DFT results

Task: estimate the DFT (r2SCAN) result for the Fe_Co defect in Rh-Co-Al compound RhCoAl2 (Fm-3m) (sublattice concentration 1/8).
Answer: energy of substitution 0.49 eV

Task: estimate the BLYP result for Mg substituting for In in PdAu2In (I-4m2) (1 in 8) (remark: doubtful: it includes the strain energy of another functional's geometry).
Answer: energy of substitution -1.52 eV

Q: What does rev-vdW-DF2 give for the Sn_As defect in Bi4As2Se3 (P-3m1) (sublattice concentration 1/8)?
A: The energy of substitution is 0.95 eV.

Q: What does DFT (r2SCAN) give for Ge substituting for Si in a sheet of ScSiSe3 (1 in 8)?
A: The energy of substitution is 0.53 eV.

Q: What does r2SCAN+SOC give for Zr substituting for W in MgWRh2 (P4/mmm) (1 in 8)?
A: The energy of substitution is -1.37 eV.

Task: estimate the optB88-vdW result for Sn substituting for In (site 3 of 5) in In5GaP2Sb4 (P1) (1 in 10) (remark: doubtful: it includes the strain energy of another functional's geometry).
Answer: energy of substitution 0.46 eV

Task: estimate the DFT (PBEsol) result for the Ta_Np defect in Np-Al compound NpAl2 (Fd-3m) (sublattice concentration 1/8).
Answer: energy of substitution 0.07 eV

Q: What does DFT (PBEsol) give for the Al_Ga defect in indium gallium antimonide In2GaSb3 (P2_1) (sublattice concentration 1/4)?
A: The energy of substitution is -0.03 eV.

Task: estimate the GAM result for the Pb_In defect (next to 1 As and 3 P) in In2Ga4PAs5 (P3m1) (sublattice concentration 1/8).
Answer: energy of substitution 1.23 eV

Q: What does SevenNet-0 (machine-learned potential) give for N substituting for C in Ti3TaC (C2/m) (1 in 6)?
A: The energy of substitution is -2.07 eV.

Q: What does MACE-MPA-0+D3(BJ) (machine-learned potential) give for S substituting for Se (site 1 of 4) in MgCd3Se2Te2 (P3m1) (1 in 12)?
A: The energy of substitution is -0.11 eV.

Q: What does DFT (PBEsol) give for the Se_S defect (site 1 of 4) in bismuth indium sulfide Bi3InS6 (Cmc2_1) (sublattice concentration 1/24)?
A: The energy of substitution is 0.18 eV.